{"compound": "monoclinic IrNa2O3", "space_group": "C2/m", "method": "DFT (PBE)", "E_f [eV atom⁻¹]": -1.21}
{"compound": "monoclinic AlN3Sc2", "space_group": "C2/m", "system": "(100) face, 13.8 Å thick", "method": "DFT-LDA", "surface energy [J m⁻²]": 3.32}
{"compound": "orthorhombic CNNb2", "space_group": "Imm2", "system": "neutral v(N), cell size N_atoms = 32", "method": "r2SCAN+D3(BJ)-ATM", "D(E) averaged from about 0.4 eV below to about 0.4 eV above E_F [states/eV per atom]": 0.465}
{"compound": "Al6C3S2Se", "system": "(10-10)-cut slab, thickness ≈ 10 Å, indexed as {11-20} in the underlying hexagonal cell, Sc substituted for the outermost Al", "method": "DFT (PBEsol)", "mean NN distance [Å]": 2.036, "thickness t measured between outermost atomic centres [Å]": 9.507, "substituent–host nearest-neighbor distance in the film [Å]": 1.948}
{"compound": "α-INZr", "space_group": "Pmmn", "system": "two-dimensional crystal, 2-layer", "method": "PBE+D3(BJ)", "cleavage energy [J m⁻²]": 0.28}
{"compound": "trigonal AlGa2PSb2", "space_group": "P3m1", "system": "neutral v(Al), 24-atom supercell, elemental reference states", "method": "r2SCAN meta-GGA", "formation energy [eV]": 2.40}
{"compound": "tetragonal ordered NaBr0.5Cl0.5", "space_group": "P4/mmm", "system": "(110) face, 11.5 Å thick", "method": "DFT (PBEsol)", "electron affinity (EA) [eV]": 1.96}
{"compound": "cubic Na3S4Sb", "space_group": "I-43m", "method": "DFT (PBE)", "remark": "doubtful: the cell is unstable against strain in DFT", "elastic stiffness coefficient c11 [GPa]": 38.80, "elastic stiffness coefficient c12 [GPa]": 12.54, "elastic stiffness coefficient c44 [GPa]": -1.37, "G_H [GPa]": 9.10, "modulus of elasticity (Hill average) [GPa]": 23.93, "VRH Poisson's ratio": 0.315}
{"compound": "monoclinic ordered In0.25Al0.75N", "space_group": "Cm", "system": "neutral v(Al) (site 1 of 3), 32-atom supercell, elemental reference states", "method": "DFT (PBE)", "remark": "doubtful: it includes the strain energy of another functional's geometry", "formation energy [eV]": 8.63}
{"compound": "trigonal CCdSSi", "space_group": "P3m1", "system": "(11-20) face, 6.7 Å thick", "method": "AM05", "remark": "doubtful: it includes the strain energy of another functional's geometry", "surface energy [J m⁻²]": 0.58}
{"compound": "rhombohedral HfO6SnZn2", "space_group": "R3", "method": "DFT (PBE)", "calculated largest gap near E_F [eV]": 2.689, "calculated occupied-unoccupied gap [eV]": 2.689}
{"compound": "rhombohedral ordered In0.5Ga0.5As0.5Sb0.5", "space_group": "R3m", "system": "(11-20) face, 6.6 Å thick", "method": "DFT (PBE)", "calculated electronic band gap [eV]": 0.37}